compound, space group, system, theory, result
Cu2 Ta3, "I4/mmm, No. 139", on the lattice of V3Cu2, HSE12s, D(E) averaged from about 0.2 eV below to about 0.2 eV above EF 0.406 states/eV per atom
ordered NiS0.5Te0.5, "P-4m2, No. 115", -, SCAN, D(E) averaged from about 0.2 eV below to about 0.2 eV above EF 0.776 states/eV per atom; mean Fermi velocity ⟨vF⟩ 3.631 10⁵ m/s